DFT results

RPBE run on diffusion of Re along the fcc Rh Σ5 (210)[001] symmetric tilt GB (remark: the same calculation in r2SCAN missed its lab check; not relaxed in its magnetic state) finished: activation energy in the easiest direction minus the bulk's = -2.15 eV, activation energy in the easiest direction minus the bulk's, plus the segregation energy = -2.24 eV